First-principles data

Compound, System, Method, Remark, Result
OH-terminated amorphous SiO2 (4.1 OH nm⁻²), "reaction O-[C3H9Si]* + MoCl5 → O-MoCl4* + [C3H9Si]Cl at a full inhibitor layer of (dimethylamino)trimethylsilane (bound by SiMe3(NMe2) + H* → SiC3H9* + C2H7N; 2.8 per nm²), less one molecule per cell,, 1.45 nm² cell, gas at 10 Pa", transition-state theory on r2SCAN+rVV10, not checked against measurements; an unconfirmed saddle; one patch of a glass that a learned potential made; the slab has a lower form; with estimated vibrations, "log10 of the net rate per site in s⁻¹ at 250 °C, ignoring competing reactions -12.4; log10 of the net rate per site in s⁻¹ at 400 °C, ignoring competing reactions -9.8; log10 of the net rate per site in s⁻¹ at 550 °C, ignoring competing reactions -8.1"
bare Ru(0001), "reaction RuCpEt(CO)2 → C9H9O2Ru* + H* (by C-H scission; RuCpEt(CO)2 = dicarbonyl(cyclopentadienyl)(ethyl)ruthenium) at a full inhibitor layer of acetylacetone (enol) (bound by Hacac → C5H7O2* + ½ H2; 2.5 per nm²), 1.57 nm² cell, gas at 10 Pa", transition-state theory on r2SCAN+rVV10, "not checked against measurements; assumes that the H is carried off; the inhibitors move aside, over an unknown barrier; with estimated vibrations", "log10 of the net rate per site in s⁻¹ at 150 °C, ignoring competing reactions -9.1; log10 of the net rate per site in s⁻¹ at 250 °C, ignoring competing reactions -7.9; log10 of the net rate per site in s⁻¹ at 350 °C, ignoring competing reactions -7.1"